BaEr₂CoO₅ [Immm] was studied in LDA (remark: doubtful), where its D(E) averaged from about 0.2 eV below to about 0.2 eV above EF equals 2.426 states/eV per atom, its degree of spin polarisation around EF equals -89.69 % and its largest atomic spin magnetic moment equals 2.697 μB.

MgSnZnSe₃ [P3m1] was studied in TM (remark: doubtful: the cell isn't fully relaxed), where its D(E) averaged from about 0.2 eV below to about 0.2 eV above EF equals 0.045 states/eV per atom.

Within v2-sregTM, Ta3Pd2 [I4/mmm] (-1.5% biaxial strain in the (100) plane) is found to have a D(E) averaged from about 0.2 eV below to about 0.2 eV above EF of 0.699 states/eV per atom.

Within r2SCAN+SOC, TiHg [P4/nmm] is found to have a D(E) averaged from about 0.2 eV below to about 0.2 eV above EF of 0.710 states/eV per atom, a largest atomic spin magnetic moment of 0.429 μB and a largest orbital moment magnitude on any atom of 0.007 μB.

SbGaSeTe₂ [R3m] (at 4 GPa) was studied in rev-vdW-DF2, where its D(E) averaged from about 0.2 eV below to about 0.2 eV above EF equals 0.235 states/eV per atom.

RuCo₃Ni₃ [R3m] (+0.75% biaxial strain in the (0001) plane) was studied in r²SCAN (remark: doubtful: the average over energy may be far from the value at the Fermi level itself, and can even change the other way), where its D(E) averaged from about 0.2 eV below to about 0.2 eV above EF equals 1.125 states/eV per atom.

Ir4Ag3 [I4/mmm] was studied in vdW-DF-cx, where its D(E) averaged from about 0.2 eV below to about 0.2 eV above EF equals 0.694 states/eV per atom.

La₄Ag₂PbGa [R3̄m] was studied in MS0, where its D(E) averaged from about 0.2 eV below to about 0.2 eV above EF equals 1.022 states/eV per atom.

Within r2SCAN+rVV10, Co₃Zn₂Ge [P3̄m1] is found to have a D(E) averaged from about 0.2 eV below to about 0.2 eV above EF of 0.373 states/eV per atom.

face-centered cubic tantalum was studied in HSE06, where its D(E) averaged from about 0.2 eV below to about 0.2 eV above EF equals 0.858 states/eV per atom and its mean Fermi speed equals 7.183 10⁵ m/s.

Ge9Sn [I-4] (-1.6% biaxial strain in the (001) plane) was studied in GFN1-xTB (tight binding), where its D(E) averaged from about 0.2 eV below to about 0.2 eV above EF equals 0.027 states/eV per atom, its E_strain equals 4.367 meV/atom and its avg. in-plane stress (+ = tension) equals -1.751 GPa.

Within PBEsol, V2Cu [Fmmm] (+0.8% biaxial strain in the (001) plane) is found to have a D(E) averaged from about 0.2 eV below to about 0.2 eV above EF of 0.827 states/eV per atom, a mean Fermi speed of 3.309 10⁵ m/s, an E_strain of 1.368 meV/atom and an avg. in-plane stress (+ = tension) of 2.105 GPa.